Q: What does rev-vdW-DF2 give for Al(CH3)2Cl adsorbed on Al-terminated γ-TiAl(110) precovered with 17.5 Al per nm² (1.37 nm² cell) (remark: an adsorbed state may be short-lived)?
A: The net atoms-in-molecules (AIM) charge of the adsorbate is -0.28 e, the work function shift upon adsorption is 0.11 eV and the largest harmonic frequency of the adsorbed species is 2996 1/cm.